Simulation summary

With PET-MAD-S 1.6 (machine-learned potential), we obtain for FrK4Br5 (space group Immm) a heat of formation of -2.05 eV per atom. Calculations on CdK2SiSe4 (space group I-42m) with PET-OMAD-S (machine-learned potential) yield a heat of formation of -0.73 eV per atom. Calculations on InHf3N (space group Pm-3m) with MS-B86bl yield a heat of formation of -0.71 eV per atom. With DFT (PBEsol), we obtain for Pt3Zr2Ca (space group P4/mmm) a heat of formation of -0.94 eV per atom. With PET-MAD-S 1.6 (machine-learned potential), we obtain for NbIrSi (space group F-43m) a heat of formation of -0.77 eV per atom. Calculations on MoFeMn2O6 (space group R3) with r2SCAN-L (remark: doubtful: it includes the strain energy of another functional's geometry) yield a heat of formation of -1.76 eV per atom. With DFT (LDA), we obtain for ordered Cd0.8Zn0.2S0.8Te0.2 (space group Imm2) a heat of formation of -0.62 eV per atom. With PET-OMAD-S (machine-learned potential), we obtain for ordered In0.5Ga1.5PBi (space group P-4m2) a heat of formation of -0.06 eV per atom. Calculations on ordered W1.5Mo1.5Rh (space group P-4m2) with hybrid DFT (HSE06) yield a heat of formation of 0.16 eV per atom. With SCAN+rVV10, we obtain for HfAg2BeTe3Se (space group P1) (remark: doubtful: it includes the strain energy of another functional's geometry) a heat of formation of -0.39 eV per atom. With MACE-MPA-0 (machine-learned potential), we obtain for Al2Ag2SO3 (space group Pc) a heat of formation of -1.72 eV per atom. Calculations on HfAgInSn (space group Pmmm) with DFT (r2SCAN) yield a heat of formation of -0.13 eV per atom. With DFT (r2SCAN), we obtain for TiCuAl (space group P63/mmc) a heat of formation of -0.33 eV per atom. With DFT (r2SCAN), we obtain for ordered Ga0.75Al0.25As0.5Sb0.5 (space group Cmm2) a heat of formation of -0.33 eV per atom. Calculations on Al2Ni3Ca (space group P6/mmm) with hybrid DFT (HSE06) (remark: doubtful: it includes the strain energy of another functional's geometry) yield a heat of formation of -0.49 eV per atom. With DFT (r2SCAN), we obtain for PbCa3S4 (space group P4/mmm) a heat of formation of -2.02 eV per atom.